- S3 Si1 Zn1 in R3c, No. 161, +2% uniaxial strain along [0001], other dimensions held: HSE06@PBE (remark: doubtful: the step to a band edge, which was taken from another method's bands, may not hold here) theoretical minimum direct energy gap 1.013 eV
- Cu2H2OS in Pm, -1.6% uniaxial strain along [010]: PET-OMat-S+D3(BJ) (machine-learned potential) (remark: doubtful: it relaxed to a cell whose proportions differ from the given one's by over 8%) strain-induced change in total energy 0.425 meV per atom, stress along the uniaxial loading direction (positive for tension) -1.106 GPa
- Y2NbTe2S in P-3m1: revPBE density of electronic states g(E) within roughly 0.2 eV on either side of the Fermi level 0.780 states/eV per atom
- LaOI in P4/nmm: PBE+D3(BJ) (remark: without LO-TO splitting) ω_max(Γ) 446 cm-1
- Pt1 Se2, two-dimensional structure, +4% uniaxial strain in its plane, at right angles to a shortest lattice vector: DFT (LDA) strain-induced change in total energy 12.81 meV per atom, uniaxial stress (tension positive) 2.642 N/m
- CdCl2 in R-3m, -0.75% uniaxial strain along [1-100]: PBE+D3(BJ) lattice parameter c 17.51 angstrom, calculated density 4.067 g/cm^3, ⟨d_NN⟩ 2.646 angstrom, minimum distance from Cd to its nearest neighbors 2.646 angstrom, distance from Cd to its farthest first-shell neighbor 2.657 angstrom, mean ε_trans 0.257 % [measured: unstrained CdCl2 (R-3m): density 4.05 g/cm³ (298 K); unstrained CdCl2 (hexagonal, R-3m): a = 3.854, c = 17.46 Å]
- LiI in Fm-3m, at 3 GPa: DFT (r2SCAN) lattice parameter a 5.783 angstrom, calculated density 4.596 g/cm^3, ⟨d_NN⟩ 2.892 angstrom, minimum distance from Li to its nearest neighbors 2.892 angstrom, distance from Li to its farthest first-shell neighbor 2.892 angstrom, ΔV/V_0 -10.21 % [measured: LiI (Fm-3m) at ambient pressure: density 4.06 g/cm³ (activated scintillator); LiI (NaCl structure, Fm-3m) at ambient pressure: a = 6.012 Å (298 K)]
- Ba1 Mg1 O7 Se2 in Ama2, No. 40: DFT-PBEsol (remark: doubtful: it includes the strain energy of another functional's geometry) formation enthalpy -1.6 eV atom⁻¹
- ordered TiGe0.5Si0.5O4 in C2/m, No. 12: SevenNet-0 (machine-learned potential) G_VRH 120.4 GPa, VRH Young's modulus 303.4 GPa, Voigt-Reuss-Hill Poisson ratio ν_VRH 0.260, v_L (polycrystal) 8.992 km s⁻¹, transverse elastic wave velocity in the polycrystal 5.122 km s⁻¹, Debye characteristic temperature from elastic data 792.5 K
- Pt2 S2 Se1 Sn1 Te3, two-dimensional structure: DFT (r2SCAN) (remark: doubtful) E_vac − E_CBM 4.2 eV
- wurtzite GaAs in P63mc, No. 186, +1.5% biaxial strain in the (0001) plane: DFT-PBE strain-induced change in total energy 4.482 meV per atom, ⟨σ_∥⟩ (tension positive) 2.091 GPa
- S1 Se1 Sn1 in I212121, No. 24: DFT (LDA) (remark: doubtful: it relaxed to a cell whose proportions differ from the given one's by over 8%) cell volume per atom 27 Å³/atom
- Mo2 Se8 Ta1 W1 in Pmm2, No. 25, +0.75% biaxial strain in the (010) plane: vdW-DF-cx density of electronic states g(E) within roughly 0.4 eV on either side of the Fermi level 0.240 states/eV per atom
- ordered Ge0.25Si0.75O2 in Immm, No. 71: rigid-ion Morse (force field) (remark: without LO-TO splitting) ω_max(Γ) 1035 cm-1
- Al12 Lu4 Ni1 in Im-3m, No. 229: DFT-PBE cell volume per atom 18 Å³/atom
- Co2 Ni1 Ru1 Si8 in C2/m, No. 12, +1% biaxial strain in the (010) plane: DFT-PBE (remark: doubtful: the average over energy may be far from the value at the Fermi level itself, and can even change the other way) density of electronic states g(E) within roughly 0.4 eV on either side of the Fermi level 0.376 states/eV per atom